{"formula": "CsMnIO6", "sg": "P312, no. 149", "xc": "r2SCAN+rVV10", "magnetic moment [μB per atom]": 0.0}
{"formula": "AgMnCrTe4", "sg": "Imma", "xc": "DFT-PBE", "largest atomic moment [μB]": 3.46, "magnetisation [T]": 0.37, "size of the spin polarisation at Fermi level [%]": 68, "lead of parallel spins over the best other order [meV per magnetic atom]": 39}
{"formula": "SrCaSn", "sg": "F-43m, no. 216", "xc": "r2SCAN with spin-orbit coupling", "spin splitting at the valence edge in r2SCAN [meV]": 1, "Rashba coefficient of the valence edge in r2SCAN [eV Å]": 0.11, "spin splitting at the conduction edge in r2SCAN [meV]": 0.000, "Rashba coefficient of the conduction edge in r2SCAN [eV Å]": 0.05, "share of the conduction edge's spins on one axis in r2SCAN [%]": 50}
{"formula": "K2AgNiF6", "sg": "Fm-3m, no. 225", "xc": "DFT (r2SCAN)", "volume [Å³ per atom]": 14}